crystal; symmetry; system; theory; remark; result
thermal ALD of CuAl on Al/Cu-terminated η2-CuAl(001) (axes b < c < a) from Cu(P(CH3)3)Cp, then Al(CH3)3; -; doses: 10 Pa for 2 s then 100 Pa for 10 s, with 5 s purges; a mean-field microkinetic model on rev-vdW-DF2 (worse than guessing on published processes); "this model missed its lab check; the precursor already loosens a ligand as it lands; the model has no sink for the precursor's carbon, so any that stays limits growth; saturation is unsure, as dense layers rebuild the surface; self-limited growth, off the film's composition, with solid C favoured"; "net Al loading per cycle at T = 300 °C 0.34 atoms/nm²; net Cu loading per cycle at T = 300 °C 0.82 atoms/nm²"
gaseous TeHPh; -; name: hydrido(phenyl)tellurium; binary-encounter-Bethe (BEB) theory on G0W0 levels//ωB97X-D3(BJ); not checked against measurements; electron energy at the ionization cross section maximum 64 eV
breaking of the Si-O bond in a cluster model of SiO2, SiF3-OSiH3, on reaction with HF2⁻ in the aqueous phase; -; 1 explicit waters beyond the reactants, c(etchant) = 1 mol/L, associative; ωB97M-V/SMD//B3LYP-D4; "this method missed its lab check; no saddle was found, so a constrained structure stands in for it; with so few waters the separated reactants lie too high, so the etchant seems too reactive"; electronic energy of the first saddle point (Si–F bond making with H transfer) relative to the separated-reactant asymptote -24.9 kJ mol⁻¹
I-doped wurtzite CdSe (P6₃mc) with I on 2.78% of the Se sites (4.9×10²⁰ cm⁻³); -; ordered array of neutral impurities with 3m local symmetry, at the pure host's r2SCAN+rVV10 lattice parameters; DFT (r2SCAN); not checked against measurements; "mean bond distance between the iodine atom and its first neighbours 2.997 Å; min. NN distance of I 2.992 Å; longest first-neighbour distance around the iodine atom 3.010 Å; displacement of the I atom from its ideal lattice site 0.01 Å; average nearest-neighbor distance of the replaced atom in the undoped crystal 2.642 Å"
InGaZnO4 (amorphous); -; reaction Zn-O + CH3OH → Zn-OCH3 + H-O of one molecule with one Zn-O bond, for one 1.97 Å Zn–O bond chosen for a low-energy transition state, attacked Zn bonded to 4 O, leaving O bonded to 2 Zn and 2 In at 84°, 113° and 166° to that bond; r2SCAN+rVV10; "a learned potential made the glass; other bonds change too; the highest of 2 saddles; rough, as the saddle's unstable mode wasn't resolved; a higher saddle may lie on the way"; ΔE_ZPE at the TS (vs. free gas + empty glass) 0.11 eV
amorphous In-Zn oxide (In:Zn = 1:5); -; "Zn atom (with a share of the trapped electrons; neighbours O at 1.91, 1.96 and 2.37 Å; nearest metal Zn at 2.43 Å; 1.7 Å from the defect) at an O vacancy (charge 0; the missing O was bonded to 4 Zn; nearest metals Zn at 1.6 Å, Zn at 1.7 Å, Zn at 1.8 Å, Zn at 2.5 Å and In at 3.0 Å)"; HSE06 on r2SCAN geometries; "such values missed their lab check; a learned potential made the glass; it may ionize in a larger cell"; "C_Q(⁶⁷Zn) 33.9 MHz; quadrupole asymmetry parameter η 0.35"
monoclinic Ga2O3; -; Ti-vacancy pair (TiGa–VO), CN(Ga site) = 6 O at 2.00 Å on average, CN(O site) = 3 Ga at 1.87 Å on average, total moment 1 μ_B in the +2 charge state and 0 μ_B in the +1 charge state, using the metastable structure of the +2 charge state; HISS; "one charge is never the lowest (negative U); the pair isn't bound at some charges; the host also self-traps holes; such values missed their lab check"; emission linewidth at 0 K for hole capture by the +1 charge state 0.54 eV
β-Si3N4; P63/m; Hf-vacancy pair (HfSi–VN), charge -2, spin 1/2, on the N site with 3 Si at a mean 1.74 Å, about Cs symmetry, nucleus: Si with 4 N at 1.68 to 1.75 Å, 3.29 Å from the atom with the most spin; hybrid DFT (HSE06); the isotropic part lacks core polarization; "²⁹Si isotropic hyperfine coupling constant -39.8 MHz; b(²⁹Si) (A∥ = a + 2b) -1.78 MHz"
NiCp2 adsorbed on Ir(111), with a quarter layer of O in fcc hollows (2×2); -; coverage 0.98 × 10¹⁴ cm⁻², molecular state; r2SCAN+rVV10; partly dissociated, with a bond stretched by over 18%; largest change in d(Ni–C) from the free to the adsorbed molecule 1.528 Å
zinc-blende InP; F-43m; In-on-P antisite (InP), charge 0, spin 1, about C3v symmetry, nucleus: In with 4 P at 2.54 to 2.56 Å, 6.56 Å from the atom with the most spin, mean of 3 alike; hybrid DFT (HSE06); the isotropic part lacks core polarization; "¹¹⁵In hyperfine A-tensor eigenvalue with the smallest absolute value 13.0 MHz; principal ¹¹⁵In hyperfine coupling constant of intermediate magnitude 13.3 MHz; ¹¹⁵In HFC tensor principal value of greatest magnitude 19.4 MHz"
gas-phase addition MoO2Br2 + SiH3N(CH3)2 → MoO(N(CH3)2)(SiH3O)Br2; -; -; PBE0-D3(BJ)//ωB97X-D3(BJ); not checked against measurements; activation enthalpy at 298 K relative to the separated reactants on the singlet surface 9.1 kJ mol⁻¹
anatase TiO2(001) hydroxylated to 4.7 terminal OH groups/nm²; -; "surface O atom (bonded to H and Ti, and to Ti of the adsorbate; donating an H bond to O; 0.1 Å above the adsorbate-free surface's top heavy atom) beside reacted Ti(NMe2)4 (turned into C8H25N4Ti (with H from the slab, on O)), surface coverage 0.78 nm⁻²"; HSE06 ΔSCF on r2SCAN+rVV10 geometries; "its lab check passed, but had no case like this; the real surface's full reconstruction is left out; other products may be lower"; "O 1s core-level binding energy (CLBE, from the surface's pre-adsorption vacuum level, aligned to one measured peak) 536.37 eV; O 1s binding energy shift relative to the substrate peak 0.61 eV"
cubic GaP; -; Sb-on-Ga substitution (SbGa), N↑ − N↓ equivalent to 1 μB at q = +1 and 0 μB at q = 0; hybrid DFT (HSE06); such barriers missed their lab check, and real ones can be far lower; "classical hole-capture energy barrier from the crossing of the configuration-coordinate curves, initial charge 0 1.29 eV; Marcus activation energy for hole capture by the defect in charge state 0 1.08 eV"
amorphous Ga-Zn oxide (Ga:Zn = 1:5); -; O atom (bonded to 4 Zn at 1.88 to 2.08 Å) (the higher in coupling of 2 such), defect-free, quenched sample 4; DFT (r2SCAN); "such values missed their lab check; a learned potential made the glass"; "C_Q(¹⁷O) 3.99 MHz; quadrupole asymmetry parameter η 0.32"
AlSb(1 1 1) surface; F-43m; 21.4 Å slab cleaved between layers 2.67 Å apart to expose Al and Sb on opposite faces, positions optimized in the 1×1 cell, aluminum lying 1.02 Å below the highest atom of the aluminum face; DFT (r2SCAN); "the clean faces are a reconstruction, which may need heat to form; may depend on the slab's thickness"; "outward displacement from the ideal bulk position -1.80 Å; lateral displacement relative to the bulk-terminated position 0.01 Å; partial charge from Bader analysis 1.26 e; closest Al-Sb contact 2.719 Å; magnetic moment on the atom 0.06 Bohr magnetons"
amorphous In-Zn oxide (In:Zn = 2:1); -; O atom (bonded to 4 In at 2.05 to 2.34 Å), defect-free, quenched sample 8; HSE06 on r2SCAN geometries; "such values missed their lab check; a learned potential made the glass; the sign means little, as η is near 1"; C_Q(¹⁷O) -1.68 MHz